First-principles data

Q: What does HSE06 give for B on N's site in Ga7BN8 in Cm (site 4b at 0.08 0.28 0.53)?
A: The E(2+/-) - E_VBM is 1.83 eV, the E_CBM - E(2+/-) is 1.59 eV, the E(-/2-) - E_VBM is 2.81 eV and the E_CBM - E(-/2-) is 0.62 eV.

Q: What does HSE06 give for Al(Sn) in SrSn(PO4)2 in C2/c (remark: further charges may be stable)?
A: The E(0/-) - E_VBM is 0.73 eV and the E_CBM - E(0/-) is 5.09 eV.